the aqueous conversion of [MoO2(C2HO4)(C2H2O4)(C2O4)]⁻ (octahedral, singlet, ligand bound by 4 carboxyl O, protonated at carboxyl O ×3) to [MoO2(C2HO4)3(H2O)]⁻ (octahedral, singlet, ligand bound by 3 carboxyl O, protonated at carboxyl O ×3), balanced by liquid water; ligand, in any protonation state: oxalate by ωB97M-V/SMD//B3LYP-D4 with 12 explicit outer waters and a learned potential's vibrations (remark: not checked against measurements; unsure by about 10 kJ/mol) => standard Gibbs free energy change at 25 °C 10.0 kJ mol⁻¹
aqueous conversion of [TiO(C2H6O2)(H2O)3]²⁺ (distorted octahedral, singlet, ligand bound by 2 alcohol OH, protonated at coordinated alcohol O ×2) to [TiO(C2H6O2)(H2O)4]²⁺ (octahedral, singlet, ligand bound by 1 alcohol OH, protonated at alcohol O and coordinated alcohol O), balanced by liquid water; ligand, in any protonation state: ethylene glycol by ωB97M-V/SMD//B3LYP-D4 with no outer waters (remark: not checked against measurements) => standard Gibbs free energy change at 25 °C 14.5 kJ mol⁻¹